Computed values

At the WC level, KScTe2 in R-3m shows an E_f of -1.32 eV/atom.